{"compound": "CoSi2", "space_group": "Fm-3m, cubic", "system": "cleavage along a (111) plane doped with Nb at Co sites, fluorite lattice, Nb sheet at 2.05 per nm² = 1 per 4 2D primitive cells, neutral cell, interplanar spacing at the cut 1.53 Å, Si termination on both cleaved faces", "method": "r²SCAN", "remark": "not checked against measurements", "change in the rigid work of separation per Nb atom (from the pure crystal's) [eV]": -0.52, "peak traction (in rigid separation) [GPa]": 29.0, "relative change in the peak traction (from the pure crystal's) [%]": -5.5}